With r2SCAN+U, we obtain for CoSb3(PO4)6 (P1) a total magnetic moment per atom of 0.1 μB/atom.
With r2SCAN+U+rVV10, we obtain for Mn2O2H2BrCl (P3m1) a total magnetic moment per atom of 0.0 μB/atom.
Calculations on AuEu2Ge3 (Fmmm) with DFT (r2SCAN) yield a total magnetic moment per atom of 2.3 μB/atom.
Calculations on WFeCo2 (P4/mmm) with DFT (r2SCAN) yield a total magnetic moment per atom of 0.5 μB/atom.
With r2SCAN+U, we obtain for LiIn2CrCl6 (Fm-3m) a total magnetic moment per atom of 0.0 μB/atom.
Calculations on TiVWAl (F-43m) with DFT (r2SCAN) yield a total magnetic moment per atom of 0.0 μB/atom.
With DFT (r2SCAN), we obtain for NbV4Fe5 (P4/mmm) a total magnetic moment per atom of 0.5 μB/atom.
Calculations on HfMnIr2 (P4/mmm) with DFT (r2SCAN) yield a total magnetic moment per atom of 0.0 μB/atom.
Calculations on Ga2CoNa2O6 (C2/m) with r2SCAN+U yield a total magnetic moment per atom of 0.0 μB/atom.
Calculations on FeRbCsI4 (P-1) with r2SCAN+U+rVV10 yield a total magnetic moment per atom of 0.0 μB/atom.
With DFT (r2SCAN), we obtain for NpCa3N4 (I4/mmm) a total magnetic moment per atom of 0.0 μB/atom.
Calculations on La3PdAg (C2/m) with DFT (r2SCAN) yield a total magnetic moment per atom of 0.0 μB/atom.
With DFT (r2SCAN), we obtain for NpPaLi2S4 (P2/m) a total magnetic moment per atom of 0.0 μB/atom.
Calculations on Pt4RhCo3 (Pmma) with DFT (r2SCAN) yield a total magnetic moment per atom of 1.1 μB/atom.
With r2SCAN+U, we obtain for Na2WF6 (P42/mnm) a total magnetic moment per atom of 0.2 μB/atom.
With DFT (r2SCAN), we obtain for AgRuF5 (C2/c) a total magnetic moment per atom of 0.0 μB/atom.
Calculations on Ni14RhPt (Amm2) with DFT (r2SCAN) yield a total magnetic moment per atom of 0.7 μB/atom.
With DFT (r2SCAN), we obtain for CdKRb2F6 (P2_1/c) a total magnetic moment per atom of 0.1 μB/atom.
Calculations on Pt6VNb (P4/mmm) with DFT (r2SCAN) yield a total magnetic moment per atom of 0.3 μB/atom.
With DFT (r2SCAN), we obtain for Cs3K2YF9 (P-3m1) a total magnetic moment per atom of 0.1 μB/atom.
Calculations on PtMn3 (Pmmn) with DFT (r2SCAN) yield a total magnetic moment per atom of 0.0 μB/atom.
With r2SCAN+U, we obtain for VMg4O5 (I4/m) a total magnetic moment per atom of 0.0 μB/atom.
Calculations on TcCeSrN4 (P2_1/m) with DFT (r2SCAN) yield a total magnetic moment per atom of 0.0 μB/atom.
Calculations on Fe17Gd2N3 (R-3m) with DFT (r2SCAN) yield a total magnetic moment per atom of 1.4 μB/atom.